Calculated properties

When Al(dmap)I adsorbed on Al/Cu-terminated θ-CuAl2(101) (dmap: 1-dimethylamino-2-propoxide) is calculated with rev-vdW-DF2, the minimum bond length from adsorbed-species aluminum to surface copper is 2.33 Å, the nearest-neighbor distance from adsorbate Al to surface Al is 2.88 Å, the minimum bond length from adsorbed-species oxygen to surface aluminum is 1.89 Å, the longest carbon-carbon bond length in the adsorbate is 1.54 Å, the intra-adsorbate Al–O bond length is 1.88 Å and the intra-adsorbate C–O bond length is 1.46 Å.
When AlH<sub>2</sub>Cl on Al/Cu-terminated η2-CuAl(001) (axis setting b < c < a) is calculated with rev-vdW-DF2, the minimum bond length from adsorbed-species aluminum to surface copper is 2.58 Å, the nearest-neighbor distance from adsorbate Al to surface Al is 2.71 Å, the minimum bond length from adsorbed-species hydrogen to surface aluminum is 1.72 Å, the intra-adsorbate Al–Cl bond length is 2.13 Å and the longest Al–H bond in the adsorbed species is 1.76 Å.